With hybrid DFT (HSE06), we obtain for C on S's site next to Mo on W's site in 2H-WS2 (P63/mmc) an association energy for p-type limit, E_F = E_v (positive = bound) of -0.02 eV, an association energy for E_F = E_v + E_g/2 (positive = bound) of -0.04 eV, an association energy for n-type limit, E_F = E_c (positive = bound) of -0.07 eV and an association energy for neutral defects (positive = bound) of -0.02 eV. With hybrid DFT (HSE06), we obtain for In_Ga-H_i in alpha-GaN an association energy for In_Ga^0 + H_i^1+ ⇌ (In_Ga-H_i)^1+ (positive = bound) of 0.15 eV and an association energy for In_Ga^0 + H_i^1- ⇌ (In_Ga-H_i)^1- (positive = bound) of 0.16 eV. Calculations on Ga_Ge-Ga_Ge in tetragonal GeO2 with PBE0 yield an association energy for Ga_Ge^0 + Ga_Ge^0 ⇌ (Ga_Ge-Ga_Ge)^0 (positive = bound) of 0.24 eV, an association energy for Ga_Ge^1- + Ga_Ge^0 ⇌ (Ga_Ge-Ga_Ge)^1- (positive = bound) of 0.18 eV and an association energy for Ga_Ge^1- + Ga_Ge^1- ⇌ (Ga_Ge-Ga_Ge)^2- (positive = bound) of -0.37 eV. Calculations on V_Zr-H_i in baddeleyite (ZrO2) with hybrid DFT (HSE06) (remark: v_Zr can rearrange into a lower defect) yield an association energy for E_F = E_v + E_g/2 (positive = bound) of 2.30 eV and an association energy for n-type limit, E_F = E_c (positive = bound) of -0.11 eV. Calculations on N_O-N_O in sapphire (Al2O3) with hybrid DFT (HSE06) yield an association energy for N_O^1+ + N_O^1+ ⇌ (N_O-N_O)^2+ (positive = bound) of 2.88 eV, an association energy for N_O^0 + N_O^1+ ⇌ (N_O-N_O)^1+ (positive = bound) of 2.04 eV, an association energy for N_O^0 + N_O^0 ⇌ (N_O-N_O)^0 (positive = bound) of 0.98 eV, an association energy for N_O^1- + N_O^0 ⇌ (N_O-N_O)^1- (positive = bound) of 0.32 eV and an association energy for N_O^1- + N_O^1- ⇌ (N_O-N_O)^2- (positive = bound) of -0.45 eV. Calculations on interstitial C next to interstitial F in 4H-SiC (P63mc) with hybrid DFT (HSE06) (remark: the host may rearrange around C_i–F_i(+3)) yield an association energy for C_i^2+ + F_i^1+ ⇌ (C_i-F_i)^3+ (positive = bound) of 1.74 eV. With DFT (r2SCAN), we obtain for Ti on Hf's site next to Y on Hf's site in HfO2 (Pca21) (remark: the host may rearrange around Ti_Hf–Y_Hf(+1)) an association energy for Ti_Hf^1+ + Y_Hf^0 ⇌ (Ti_Hf-Y_Hf)^1+ (positive = bound) of 0.28 eV. Calculations on N on O's site next to W on In's site in InGaZnO4 (P2/m) (an ordered alloy) with DFT (r2SCAN) yield an association energy for N_O^0 + W_In^2+ ⇌ (N_O-W_In)^2+ (positive = bound) of 1.69 eV and an association energy for N_O^1- + W_In^2+ ⇌ (N_O-W_In)^1+ (positive = bound) of 1.33 eV. With hybrid DFT (HSE06), we obtain for C on N's site next to Mg on B's site in BN (F-43m) an association energy for p-type limit, E_F = E_v (positive = bound) of 1.44 eV, an association energy for E_F = E_v + E_g/2 (positive = bound) of -1.12 eV, an association energy for n-type limit, E_F = E_c (positive = bound) of -2.32 eV and an association energy for neutral defects (positive = bound) of 1.79 eV. Calculations on Hf_Si-P_Si in beta-Si3N4 with hybrid DFT (HSE06) (remark: some electrons of Hf_Si–P_Si(-5) may be the host's own; Hf_Si–P_Si(-5) may not be converged; some electrons of Hf_Si(-2) may be the host's own; some electrons of P_Si(-3) may be the host's own) yield an association energy for Hf_Si^2- + P_Si^3- ⇌ (Hf_Si-P_Si)^5- (positive = bound) of 0.64 eV. Calculations on Hf_Al-N_O in rhombohedral LaAlO3 (R-3c, No. 167) with DFT (r2SCAN) (remark: Hf_Al–N_O(+4) has rearranged away from the named sites; Hf_Al–N_O(+4) may not be converged) yield an association energy for Hf_Al^1+ + N_O^3+ ⇌ (Hf_Al-N_O)^4+ (positive = bound) of -0.58 eV. Calculations on F_O-N_O in zincite (ZnO) with hybrid DFT (HSE06) yield an association energy for F_O^1+ + N_O^0 ⇌ (F_O-N_O)^1+ (positive = bound) of 0.11 eV and an association energy for F_O^1+ + N_O^1- ⇌ (F_O-N_O)^0 (positive = bound) of 0.55 eV.